DFT results

Zn$_2$BeIn$_4$Te$_9$ in C2 by r2SCAN+rVV10 → ΔH$_f$ -0.45 eV/atom
MgGeO2(OH)2 in Cm by HSE06+D3 → total magnetic moment per atom 0.00 μB/atom
Ru$_2$VO$_7$ in P2/c by PET-OMat, harmonic, on a structure that the potential relaxed and DFT didn't → lowest zone-center optical phonon frequency (MLIP, imaginary shown as negative) 52 cm^-1, ML-potential frequency of the top Gamma-point phonon excluding the LO shift 869 cm^-1, MLIP-predicted frequency of the softest cell-doubling mode (negative for an unstable mode) 31 cm^-1, frequency of the most unstable phonon mode with a machine-learned interatomic potential (negative, or 0 if all modes are stable) 0 cm^-1, phonon ω$_{max}$ (MLIP) 887 cm^-1, ⟨ω$_{ph}$⟩ (ML potential) 387 cm^-1
Sr$_2$PbTeSe$_2$ in I4/mmm by r2SCAN+rVV10 → K$_0$ 46 GPa
CaZrN$_2$ in R-3m by r2SCAN+rVV10 → ΔH$_f$ -1.84 eV/atom
Ni$_2$Rh$_2$O$_5$ in P-3 by r2SCAN+U → max. atomic moment 1.65 μB, saturation magnetization 0.00 T, energy of the lowest non-ferromagnetic order relative to the ferromagnetic state -52 meV per magnetic atom
Mo2O3 in R-3c by HSE06 → mean atomic volume 10.7 Å3/atom
ScAlTiO$_5$ in Cmc2$_1$ by r²SCAN → mass per unit volume 3.68 g/cm3, signed distance to the hull of all other phases (positive above) 34 meV atom⁻¹, cohesive energy 6.77 eV/atom
W2Mo9MnC6 in Cm, #8 by r²SCAN → mean atomic volume 12.3 Å3/atom
MgRu$_2$Te$_5$ in Pca2$_1$ by r2SCAN+rVV10 → calculated E$_g$ (direct) 0.74 eV
BaAuGaSe$_3$ in P4/n by r²SCAN → mass per unit volume 6.46 g/cm3, signed distance to the hull of all other phases (positive above) 20 meV atom⁻¹, cohesive energy 3.80 eV/atom
RbRaAs in F-43m by HSE06 → calculated E$_g$ (direct) 1.81 eV
Ti3Mo13 in Amm2, (011) surface by r²SCAN → surface energy 3.19 J/m²
NdFeTe$_3$ in P4/nmm by r2SCAN+rVV10 → ΔH$_f$ -0.89 eV/atom
ScAl$_3$N$_4$ in Pm-3m by r²SCAN → ΔH$_f$ -1.46 eV/atom
TiIr2O6 in P42/mnm by r²SCAN → ΔH$_f$ -1.69 eV/atom
MnFe(0001) in R-3m by r²SCAN → surface energy 2.03 J/m²
Co$_5$Al$_2$Te$_3$ in P3m1 by r2SCAN+rVV10 → mass per unit volume 6.92 g/cm3, signed distance to the hull of all other phases (positive above) 150 meV atom⁻¹, cohesive energy 4.15 eV/atom, electronic DOS g(E$_F$) 0.63 per eV per atom
Sr$_2$YbSi$_3$O$_9$ in C2/c by HSEsol → mean atomic volume 14.2 Å3/atom
Ca$_3$B$_2$N$_4$ in Pm-3m, NM calculation by r²SCAN → mass per unit volume 2.59 g/cm3, cohesive energy 5.53 eV/atom [experiment: Ca3B2N4 (β, cubic, Im-3m): density 2.511 g/cm³ (calculated from X-ray cell)]
InRhTiO$_5$ in P-1 by r²SCAN → calculated E$_g$ (direct) 1.84 eV
KUVO$_6$ in P2$_1$/c by HSE06 → calculated electronic band gap 3.84 eV
NiPd$_2$ in Pnma, double counting: fixed, bands: pbesol, kelvin: 300 by PBEsol+DMFT at 300 K with a fixed double counting, paramagnetic → DMFT-calculated electronic gap of the paramagnet 0.0 eV, DMFT mass enhancement 1/Z 2.26, Sommerfeld constant per formula unit calculated within DMFT 51.6 mJ/(mol K²), largest persistent on-site moment along one axis in the paramagnetic DMFT solution 0.50 μB, largest equal-time local moment along one axis in DMFT 1.08 μB
Sc$_8$Ni$_5$Ga$_3$(211) in Pm-3m, NM calculation by PBEsol → surface energy 1.54 J/m²